Computed values

According to PBEsol, Ge4Se5O3 [P1] (remark: doubtful: the cell and its end members may not have kept one structure) has a formation energy referenced to the P41212 phases of GeO2 and GeSe2 of 72.23 meV per atom.